Computed values

compound; case; method; remark; distance from the Cu solute to the nearest Si atom [Å]; distance from the Cu solute to the nearest Mo atom [Å]; distance from the Cu solute to the nearest Ta atom [Å]; Bader charge of solute Cu [e]; V_Vor(Cu solute) [Å^3]
Cu_Si substitution at the coincidence-site-lattice interface between tetragonal MoSi2(110) and bcc Ta(110); energetically preferred site, coverage of one solute per 1.06 nm², surface cells matched 3:7, misorientation 24.7°, Ta in-plane strains 1.4% and -3.1%; r²SCAN; an idealized interface, with no sites tried inside the Ta; 2.45; 2.61; 2.63; -0.31; 13.8